Simulation summary

surface reaction SiF* + H* → HF* + Si* on the Pt(111) surface | RPBE//rev-vdW-DF2 | barrier height from the separately adsorbed reactants 2.13 eV
Langmuir–Hinshelwood step MoCl4* + Si* → MoCl3* + SiCl* on the (321) surface of Mo precovered with 5.4 Si per nm², 1.11 nm² surface supercell | RPBE//rev-vdW-DF2 (remark: it may split as it lands) | barrier height from the separately adsorbed reactants 0.20 eV
reaction Ru(C2H5)Cp(CO)2* + H* → Ru(C2H5)(CO)2* + CpH* on Ru(10-11) | r²SCAN+rVV10//rev-vdW-DF2 (remark: the same calculation in rev-vdW-DF2 missed its lab check; the saddle is only one stage's, and another may be higher; DFT didn't follow the whole path) | barrier height from the separately adsorbed reactants 0.99 eV
cyclo[C(CHO)CHCHCHCH]* + O* → cyclo[C(CO)CHCHCHCH]* + OH* on Ir(100) | rev-vdW-DF2 (remark: this method missed its lab check) | barrier height from the separately adsorbed reactants 0.71 eV
the reaction MoH2Cp2* + H* → MoH2(Cp)* + CpH* on Si-terminated Mo5Si3(110) | RPBE//rev-vdW-DF2 (remark: the path may rise further; only an estimate, as no saddle converged) | barrier height from the separately adsorbed reactants 1.12 eV
conversion of adsorbed RhCl(CO)2 and adsorbed hydrogen into adsorbed Rh(CO)2 and adsorbed HCl on Rh(100) | optB88-vdW//rev-vdW-DF2 (remark: the same calculation in rev-vdW-DF2 missed its lab check; close to its periodic image, so may depend on the cell's size; the path's real top is probably higher; only an estimate, as no saddle converged; a reactant or product has no intact minimum) | barrier height from the separately adsorbed reactants 1.48 eV
reaction Hf(MeCp)2(NH2)* + H* → Hf(MeCp)(NH2)* + MeCpH* on Hf/N-terminated HfN(100), MeCpH: 1-methylcyclopentadiene | rev-vdW-DF2 (remark: this method missed its lab check; the saddle is only one stage's, and another may be higher; DFT didn't follow the whole path) | barrier height from the separately adsorbed reactants 1.24 eV
reaction Cu(hfac)2* + H* → Cu(hfac)* + Hhfac* on Al/Cu-terminated θ-CuAl2(101), Hhfac: hexafluoroacetylacetone (enol), hfac: hexafluoroacetylacetonate | RPBE//rev-vdW-DF2 (remark: a bond is so stretched that an adsorbate may be little more than its pieces; the barrier may be far too high, as the path may not begin at the reactant's lowest pose; only an estimate, as no saddle converged) | barrier height from the separately adsorbed reactants 1.26 eV
reaction Al(N(CH3)2)2* + ZrI4* → Al(N(CH3)2)2I* + ZrI3* on Al-terminated D023-ZrAl3(110) | rev-vdW-DF2 (remark: this method missed its lab check) | barrier height from the separately adsorbed reactants 0.52 eV
the reaction TiCp2* + H* → Ti(Cp)* + CpH* on Si-terminated C49-TiSi2(021) (axes a < c < b) | optB88-vdW//rev-vdW-DF2 (remark: the same calculation in rev-vdW-DF2 missed its lab check; the surface itself rearranges; the saddle is only one stage's, and another may be higher; DFT didn't follow the whole path) | barrier height from the separately adsorbed reactants 1.10 eV
the reaction NH3* + F* → NH2* + HF* on Al/Cu-terminated η2-CuAl(001) (axes b < c < a) | optB88-vdW//rev-vdW-DF2 (remark: the same calculation in rev-vdW-DF2 missed its lab check; a lower minimum lies just before the saddle) | barrier height from the separately adsorbed reactants 1.78 eV
reaction IrF6* + H* → IrF5* + HF* on Si-terminated IrSi(011) (axes b < a < c) precovered with 10.2 H per nm², 1.57 nm² surface supercell | r²SCAN+rVV10//rev-vdW-DF2 (remark: the same calculation in rev-vdW-DF2 missed its lab check on clean surfaces' barriers; the barrier may be too low, as DFT didn't follow the whole path; DFT didn't follow the whole path; further bonds break past the saddle) | barrier height from the separately adsorbed reactants 1.86 eV